Calculated properties

Formula	Case	Functional	Remark	Thermodynamic charge-state transition energy (+2/+1) measured from the valence band top of 4H-SiC [eV]	Thermodynamic charge-state transition energy (+1/0) measured from the valence band top of 4H-SiC [eV]
near-interface H-decorated P_Si defect in the polar-face SiO2/4H-SiC stack	depth 5.8 Å in the 4H-SiC, SiO2 on Si-face (0001), interface 1	TASK	one site in one model; a metastable level in HSE06; the passivant doesn't stay bonded at the defect; the same calculation in HSE06 missed its lab check	1.86	0.37